Computed values

We ran PBE on Sn2CdY (Amm2, no. 38) and found that its density of states within about 0.2 eV of the Fermi level is 0.587 states/eV per atom and its mean Fermi velocity is 5.104 10⁵ m/s. We ran PET-OMAD-S (machine-learned potential) on SnSi3CGe3 (Cm, no. 8) ((010) plane strained biaxially by +0.75%) and found that its volume is 19.5 Å³ per atom. Measurements on unstrained NaCl (NaCl structure, Fm-3m) find a band gap of 8.61 eV. We ran HSE06@PBE on rock-salt NaCl (Fm-3m) (+1.5% uniaxial strain along [111]) and found that its calculated band gap is 6.44 eV. When SnVS3Se (P2_1/m, no. 11) (-1.5% axial strain in the [001] direction) is calculated with PBE+D3(BJ), the density of states within about 0.4 eV of the Fermi level is 0.566 states/eV per atom, the spin polarisation near the Fermi level is 46.06 %, the largest spin moment on one atom is 0.837 μB, the energy relative to the unstrained cell is 0.379 meV/atom and the uniaxial stress, positive in tension is -0.471 GPa.